Simulation summary

MACE-MPA-0 (machine-learned potential) gives Ta5VAg2 (P-4m2) (remark: without LO-TO splitting) a top zone-centre optical mode of 121 cm-1. HSE gives hexagonal RePt₃ (P6₃/mmc) (remark: without LO-TO splitting) a top zone-centre optical mode of 192 cm-1.